{"compound": "K2PbSn2Se4", "space_group": "C2/m", "system": "(010) surface, 6.2 Å film", "method": "DFT-LDA", "calculated bandgap [eV]": 1.10}
{"compound": "Cu₂Ag₇(100)", "space_group": "P1̄, #2", "system": "4.8 Å film", "method": "HISS", "calculated bandgap [eV]": 0.00}
{"compound": "Ta2MoN3", "space_group": "Pmc21", "system": "(010) surface, 8.9 Å film", "method": "GGA-PBEsol", "calculated bandgap [eV]": 0.00}
{"compound": "VCs₂F₄(001)", "space_group": "I4/mmm, #139", "system": "21.9 Å film", "method": "PBEsol+DMFT", "remark": "not the ground state", "calculated bandgap [eV]": 3.16}
{"compound": "CsCl-type AlGd(110)", "system": "5.1 Å film", "method": "rMS-RPBEl", "calculated bandgap [eV]": 0.00}
{"compound": "AuScBaTe₃(110)", "space_group": "P2₁/m, #11", "system": "11.5 Å film", "method": "HSEsol", "calculated bandgap [eV]": 1.59}
{"compound": "ordered Mg₀.₅Cd₀.₅S₀.₇₅Te₀.₂₅", "space_group": "P3m1, #156", "method": "r2SCAN+D3(BJ)", "calculated bandgap [eV]": 0.67}
{"compound": "Sr2PdAg", "space_group": "P4/mmm", "system": "(110) surface, 7.9 Å film", "method": "HISS", "calculated bandgap [eV]": 0.00}